First-principles data

PtGa2 on Ge(001) by r²SCAN → interface energy 0.80 J/m^2
Y_Ti at the Ti(0001)/4H-SiC(0001) interface, 3.05×10¹⁴ cm⁻² by HSE06 (remark: an idealized interface; the same calculation in r2SCAN failed its lab check on Si and Ge) → ΔΦ$_{Bn}$ (doped − undoped) 0.04 eV
YAu/c-BN(001) by r²SCAN → interface energy 2.22 J/m^2
In$_{0.6875}$Al$_{0.3125}$P$_{0.8125}$Sb$_{0.1875}$/Al$_{0.625}$Ga$_{0.375}$As$_{0.5}$Sb$_{0.5}$ interface, coherently strained to (110)-oriented InP by HSE06 + spin-orbit coupling → conduction band offset (Al$_{0.625}$Ga$_{0.375}$As$_{0.5}$Sb$_{0.5}$ relative to In$_{0.6875}$Al$_{0.3125}$P$_{0.8125}$Sb$_{0.1875}$) 0.403 eV, valence band offset (In$_{0.6875}$Al$_{0.3125}$P$_{0.8125}$Sb$_{0.1875}$ relative to Al$_{0.625}$Ga$_{0.375}$As$_{0.5}$Sb$_{0.5}$) -0.351 eV, calculated energy gap of In$_{0.6875}$Al$_{0.3125}$P$_{0.8125}$Sb$_{0.1875}$ 1.472 eV, calculated energy gap of Al$_{0.625}$Ga$_{0.375}$As$_{0.5}$Sb$_{0.5}$ 1.524 eV
ScAl$_{3}$/AlGaAs$_{2}$(001) by r2SCAN with HSE06 band edges (remark: this method failed its lab check) → E$_{c}$ − E$_{F}$ at the interface 0.54 eV, E$_{F}$ − E$_{v}$ at the interface 1.20 eV
Al$_{2}$O$_{3}$(0001) [R$\bar{3}$c] on a Ta(111) [Im$\bar{3}$m] substrate by r2SCAN+rVV10 (remark: this method missed its lab check) → clamped-ion relative permittivity of the film in the thickness direction 3.09
FePd(100) [P4/mmm] contact on SrTa$_{2}$O$_{6}$(100) [Pnma] by r2SCAN+rVV10 with HSE06 band edges (remark: this method failed a lab check: a barrier's change between two metals on one substrate) → E$_{c}$ − E$_{F}$ at the interface 0.29 eV, E$_{F}$ − E$_{v}$ at the interface 4.51 eV
O in an interstitial site at the interface between Er$_{3}$Si$_{5}$(0001) and the Si(111) substrate, 1.3×10¹⁴ cm⁻² by HSE06 (remark: another sort of site lies lower; an idealized interface; the same calculation in r2SCAN failed its lab check) → n-type Schottky barrier height 0.27 eV, Φ$_{Bp}$ 0.88 eV
1L-MoSeTe/1L-GaS by HSE06 with r2SCAN's spin-orbit shift → calculated energy gap of GaS 3.297 eV, calculated energy gap of MoSeTe 1.592 eV
Sb in place of Si at the interface of ScSi(010) on Si(001), 1.69×10¹⁴ per cm² by HSE06 (remark: a lone dopant may differ; an idealized interface; the same calculation in r2SCAN failed its lab check) → substitutional impurity energy in the bulk of the silicon, referenced to the principal interfacial site 1.24 eV, energy change on moving the impurity from the main interface site to a substitutional site in the third atomic layer of Si 1.30 eV, energy of the substitutional solute in the first atomic layer on the Si side, relative to the primary interface site 0.00 eV, dopant energy on the Si sublattice deep inside ScSi, relative to the primary interface site 0.44 eV
Mo$_{3}$Os/InAlAs$_{2}$(110) by r²SCAN → interface energy 1.25 J/m^2
Zr$_{3}$Al/a-HfSiO$_{4}$ by r2SCAN with HSE06 band edges (remark: a learned potential made the glass; doubtful) → E$_{F}$ − E$_{v}$ at the interface 4.891 eV
largely disordered LaW/a-Al$_{2}$O$_{3}$, with 7 interfacial O atoms per nm² by r2SCAN with HSE06 band edges (remark: a learned potential made the glass; doubtful) → E$_{F}$ − E$_{v}$ at the interface 5.334 eV
CoSi$_{2}$(111) contact to Si(111) in the type-B epitaxial orientation, with germanium substituted for silicon at the interface, 1.95×10¹⁴ cm⁻² by r²SCAN (remark: the contact is strongly strained; an idealized interface; this method failed its lab check) → dopant energy on the Si sublattice deep inside CoSi$_{2}$, relative to the primary interface site 0.69 eV
CdSnAs$_{2}$(110) [I$\bar{4}$2d] on a BAs(110) [F$\bar{4}$3m] substrate by r2SCAN+rVV10 → ideal work of separation (W$_{sep}$) 1.15 J/m^2, minimum atom–atom distance between film and substrate 2.06 Å, interface dipole Δ -0.49 eV
Pd(100) [Fm$\bar{3}$m] contact on CaF$_{2}$(111) [Fm$\bar{3}$m] by r2SCAN+rVV10 with HSE06 band edges (remark: this method failed a lab check: a barrier's change between two metals on one substrate) → E$_{c}$ − E$_{F}$ at the interface 4.19 eV, E$_{F}$ − E$_{v}$ at the interface 5.31 eV